DFT results

hexagonal lithium calcium orthophosphate (LiCaPO4) (P6_3) by r2SCAN meta-GGA => minimum principal converse piezoelectric coefficient d with the field along the polar axis -1.1 pC/N, maximum thickness-shear mode (TSM) coupling k² 0.6 %, highest e31,f of a substrate-clamped film 0.37 C/m², highest thin-film figure of merit for energy harvesting (e31,f²/ε) 1.6 GPa
monoclinic As2O2S (010) (P2_1/c) by r2SCAN+rVV10 => γ_surf 0.15 J/m^2
hexagonal boron monosulfide (BS) (P6_3/mmc), carriers: electrons, per-atom: 0.05 by r2SCAN meta-GGA => superconducting critical temperature T_c with 0.05 added electrons per atom in r2SCAN 28.5 K, r2SCAN superconducting transition temperature from anisotropic theory with 0.05 added electrons per atom 29.1 K, r2SCAN electron-phonon coupling constant λ at a doping of 0.05 electrons per atom 0.97, α²F-weighted log-average phonon energy from r2SCAN with 0.05 excess electrons per atom 33.0 meV
tetragonal Gd2Y2O4TeF2 (I4/mmm) by r2SCAN with the gap of HSE06, with independent particles => film k at 193 nm 1.16, film refractive index at 193 nm 2.18
monoclinic KInSb4 (C2) by r2SCAN+rVV10 => V/N 35.9 Å³/atom
CaAlSi4 (R-3m) by r2SCAN meta-GGA => mass density 2.37 g/cm^3, formation energy ΔE_cp relative to the most competing phases 53 meV/atom, cohesive energy (E_coh) 4.26 eV per atom, total DOS at the Fermi energy 0.05 per eV per atom
orthorhombic Na2MgZnP2 (Pna2_1) by r2SCAN meta-GGA => V/N 18.9 Å³/atom
monoclinic AlBS3 (Cc) by r2SCAN meta-GGA => bulk modulus K 53 GPa
cubic Hg3TeO6 (Ia-3), temperature: 300 by Boltzmann equation in PET-MAD, on a structure that the potential relaxed and DFT didn't => MLIP-BTE fraction of phonon thermal conductivity arising from intermode tunneling at 300 K 20.00 %, 4ph share of the total scattering rate of heat-carrying phonons at 300 K (phonon BTE with an ML potential) 7.0 %, phonon mean free path at 50% cumulative lattice thermal conductivity at 300 K (BTE, machine-learning potential) 52.7 nm, κ_lat (a axis, 300 K, MLIP-BTE) 1.70 W m⁻¹ K⁻¹, κ_ph,b (300 K, MLIP + BTE) 1.70 W m⁻¹ K⁻¹, κ_ph ∥ c (300 K, BTE, ML potential) 1.70 W m⁻¹ K⁻¹
hexagonal tungsten(IV) sulfide (WS2) (P6_3/mmc), temperature: 300 by Boltzmann equation in r2SCAN+rVV10 (remark: relaxed again to a volume 8% larger than its try's) => average lattice thermal conductivity at 300 K (r2SCAN+rVV10) 136.2 W m⁻¹ K⁻¹, lattice contribution to the thermal conductivity along the least conducting axis at 300 K, calculated by solving the BTE with the r²SCAN functional 3.87 W m⁻¹ K⁻¹, κ_ph anisotropy ratio (max/min, 300 K, r2SCAN-BTE) 52.33, average frequency-normalised phonon linewidth at 300 K (Boltzmann transport, r2SCAN) 0.13 %, coherence fraction κ_C/(κ_P + κ_C) at 300 K from r2SCAN BTE calculations 0.02 %; vs measured: thermal conductivity = 53 W/(m K) (bilayer)
monoclinic Ag2ZnO2 (P2_1/c) by derived from AMSET without the carriers' screening of phonons (r2SCAN's bands fitted to HSE06's, with spin-orbit coupling), and from the phonons' Boltzmann equation (r2SCAN) => peak n-type ZT at 900 K with the lattice thermal conductivity scaled from 300 K 0.51
orthorhombic Ba3GaN3 (Pnma) by HSEsol => total magnetic moment per atom 0.00 μ_B/atom